Simulation summary

compound; case; functional; remark; adsorbate–substrate bond distance d(Cl–Ga) [Å]; height relative to the topmost heavy atom of the surface before adsorption [Å]
amorphous InGaZnO4 with 6.9 OH per nm²; Cl atom (bonded to Ga of the surface) of reacted MoO2Cl2 (split into ClMoO2 (on O) and Cl (on Ga)), coverage 0.86 per nm²; r²SCAN+rVV10; "one small patch, and a learned potential made the glass; the surface is metastable, as it has a lower form; other products may be lower"; 2.18; 1.0